Formula  Space group  Theory  Remark  Electron band mass [m₀]
ordered InP0.4As0.6  I-4m2, #119  PBEsol+D3(BJ)  doubtful: the gap is so narrow that the bands may be inverted  0.02
ordered Rb0.5K1.5O  P-4m2, #115  GGA-PBEsol  -  0.37
ordered Mg0.25Cd0.75S0.5Te0.25Se0.25  Cm, #8  r2SCAN meta-GGA  -  0.16
BeHgZnTe3  Imm2  DFT-LDA  -  0.08
Li2CaOTe  P4/mmm  GGA-PBEsol  -  0.30
CsMg4P3 (cesium magnesium phosphide)  P4/mmm, #123  DFT-LDA  doubtful  0.33
PtSeBr2  P21/m, #11  DFT-LDA  -  0.47
ordered Ga0.6Al0.4P0.6Sb0.4  Imm2, #44  r2SCAN meta-GGA  -  0.34
KAuBr2 (potassium gold bromide)  P63/mmc, #194  MS0  -  0.61
Ba3AsCl3  Pm-3m, #221  GGA-PBEsol  doubtful: two programs disagree under PBEsol  0.38
HfPt2S2Se4  Cm  BEEF-vdW  doubtful: it relaxed to a cell whose proportions differ from the given one's by over 8%  0.53
AgAlGeSe2S2  C2  r2SCAN+D3(BJ)  -  0.26
Rb4BeP2 (rubidium beryllium phosphide)  R-3m, #166  r2SCAN meta-GGA  -  0.32
RbPbIrH6 (rubidium lead iridium hydride)  P3m1, #156  DFT-LDA  -  0.76
In5GaP6 (indium gallium phosphide)  P-4m2, #115  AM05  -  0.06
Na2TlBiI4Br2  P1, #1  vdW-DF-C09  doubtful  0.81
Sc2AlN3 (scandium aluminum nitride)  P21/m, #11  DFT-LDA  doubtful  0.30
ordered PbCdS0.5Se1.5  R3m, #160  TASK  -  0.21
Rb3Cl2Br  P-3m1, #164  mTASK  -  0.47
Cd3Zn4S7  R3m  GGA-PBEsol  -  0.14
LiAuO2 (lithium gold oxide)  C2/m, #12  TASK  doubtful  0.75
Ag2InGaTe4  I-42m  r2SCAN+D3(BJ)-ATM  doubtful: the gap is so narrow that the bands may be inverted  0.04
LaAlB2O6  R-3  r2SCAN meta-GGA  doubtful  3.75
K2GaCl5 (potassium gallium chloride)  I4mm, #107  GGA-PBEsol  -  0.59
KGaSe2 (potassium gallium selenide)  I-42d, #122  GGA-PBEsol  -  0.26
Ga2AlP2N  I-4m2  GGA-PBEsol  -  0.15
BaAgBiSe3 (barium silver bismuth selenide)  P21/m, #11  GGA-PBEsol  -  0.27
CsNaZnS2 (cesium sodium zinc sulfide)  I-4m2, #119  TPSS  -  0.27
ordered In0.2Ga0.2Al0.6N  R3m, #160  AK13  -  0.33
ordered K0.5Rb0.5NaS  P4mm, #99  r2SCAN meta-GGA  -  0.31
Pb2Zn3S2Se3  R3m, #160  DFT-LDA  -  0.64
AsSeI  P21/m, #11  r2SCAN meta-GGA  -  0.23